Computed values

| Compound | Space group | Method | Remark | Electron band mass [m0] |
|---|---|---|---|---|
| LaYO3 | C2/m | LDA | doubtful | 1.09 |
| Ti3Fe2Ru4Si3 | Imm2 | r²SCAN+rVV10 | doubtful | 0.46 |
| tetragonal Cs<sub>2</sub>MoOBr<sub>5</sub> | No. 107 | r²SCAN+D3(BJ) | - | 1.87 |
| tetragonal Sr<sub>5</sub>Bi<sub>2</sub>O<sub>2</sub> | No. 123 | SCAN | - | 0.18 |
| monoclinic MgCdZn<sub>2</sub>Se<sub>4</sub> | No. 8 | r²SCAN+D3(BJ)-ATM | - | 0.14 |
| monoclinic LiTlHgTe<sub>2</sub> | No. 12 | N12 | - | 0.19 |
| Sb6S2Te7 | C2/m | GAM | - | 0.20 |
| HfZr3Se8 | P1 | LAK | - | 1.46 |